DFT results

formula; system; functional; remark; result
coincidence interface of Mo(110) with Si-terminated 3C-SiC(111); matched at 6:5 surface cells, rotated by 19.5°, SiC strained by 2.3% and 0.2%; r²SCAN; an idealized interface; "lowest formation energy of an interfacial Mo vacancy (against bulk Mo) 1.10 eV; lowest formation energy of an interfacial Mo interstitial (against bulk Mo) 1.99 eV"
gaseous SiF3(NEt2); name: (diethylamino)trifluorosilane; B2GP-PLYP-D3(BJ)//ωB97X-D3(BJ); "not checked against measurements; the ion is at best metastable"; VDE of the anion 1.64 eV
the reaction CHCHC* → CCHC* + H* on Rh(111) precovered with 7.9 O per nm²; 1.01 nm² cell; rev-vdW-DF2; "the layer rearranges into a higher form than its reference, and a lower one may exist; the search may have missed a lower arrangement of the layer"; "dTS(C-H), breaking bond 1.56 Å; imaginary frequency of the transition state (magnitude, rigid slab) 720 1/cm; Bader charge on the adsorbate in the transition state (net) -0.40 e; zero-point energy correction to the forward activation energy -0.14 eV"
process SnCl2(AsH3)(g) + e⁻ → SnCl(AsH3)(g) + Cl⁺(g) + 2e⁻; -; B2GP-PLYP-D3(BJ)//ωB97X-D3(BJ); not checked against measurements; thermochemical threshold Eth(0 K) 16.84 eV
monoclinic (P21/c) HfO2 with La on 12.5% of the cation sites, Ce on 6.25% of the cation sites and compensating vacancies on 3.12% of the O sites; stress-free, one quasi-random Hf26La4Ce2O62 cell; r²SCAN; not checked against measurements; "pseudocubic lattice parameter, shortest axis 5.196 Å; bpc (apc ≤ bpc ≤ cpc) 5.261 Å; longest pseudocubic lattice constant 5.380 Å"
anatase-type TiO2 containing 1 oxygen vacancy and 2 Ti-site Gd for every 8 formula units; lowest arrangement found, stress-free, space group P1, the ideal anatase cell's axes a ≤ b; LDA; "the same calculation in PBEsol on the r2SCAN+rVV10 structure missed its lab check; the anatase cell is probably only metastable; the anatase cell is partly reconstructed"; "ion-clamped dielectric constant in the a direction 5.77; ε^∞_bb 5.68; high-frequency dielectric constant along c 5.72"
interstitial H at the (112)[1-10] symmetric tilt grain boundary in C11b MoSi2; 1.22 solute atoms per nm²; r²SCAN; not checked against measurements; segregation energy relative to the equivalent site in bulk MoSi2 (negative if bound), most stable site -0.95 eV
nitrided SiO2 film on a 4H-SiC(11-20) substrate; "Si atom (bonded to 4 O at 1.58 to 1.61 Å; 2.0 Å into the amorphous SiO2 from the interface) in a stack"; PBEsol ΔSCF on HSE06 geometries; "atoms' shifts narrowly missed their lab check; one small model of the interface; the frozen core made Si's shifts 12% too large in test molecules; includes this model's interface dipole"; "core-level shift (CLS) of Si 2p from its mean binding energy at interior sites of the 4H-SiC 2.07 eV; initial-state contribution to the Si 2p core-level shift relative to the mean line inside the 4H-SiC 0.66 eV; total minus initial-state Si 2p core-level shift (both relative to the mean line inside the 4H-SiC) 1.41 eV"
gaseous C6H9O (SMILES O=C1[CH]CCCC1); -; ωB97M-V//ωB97X-D3(BJ); not checked against measurements; adiabatic electron affinity (AEA) 1.46 eV
gas-phase dissociative ionization e⁻ + Ru(EtCp)(dmpd) → Ru(dmpd) + EtCp⁺ + 2 e⁻; dmpd: 2,4-dimethylpentadienyl; PBE0-D3(BJ)//ωB97X-D3(BJ); "not checked against measurements; a ground state's spin is unsure"; thermochemical threshold Eth(0 K) 13.08 eV
a-InGaZnO4 cooled at a rate of 3 × 10¹² K/s; "In atom (with a share of the trapped electrons; neighbours O at 2.05, 2.20 and 2.29 Å; H at 1.79 Å; nearest metal In at 2.85 Å; 1.79 Å from the defect) at an O vacancy holding one H (charge -1; as H on metal; the missing O was bonded to 3 In; nearest metals In at 1.9 Å, In at 1.9 Å, In at 2.0 Å, Zn at 2.9 Å and Ga at 3.5 Å)"; HSE06 ΔSCF on r2SCAN geometries; "not checked against measurements; a learned potential made the glass; metals trap two of the electrons, and in HSE06 such forms are almost never as stable as charge +1; includes a lasting rearrangement of the glass; without the cell's charged background, about 0.2 eV higher per unit of positive charge"; In 3d BE shift vs. mean In BE of the defect-free film -0.25 eV
SiMe3(NMe2) adsorbed on bare α-Al2O3(0001); coverage 0.73 per nm², intact; ωB97M-V//r2SCAN+rVV10; not checked against measurements; adsorbate binding energy Eb (more negative = stronger binding) -2.45 eV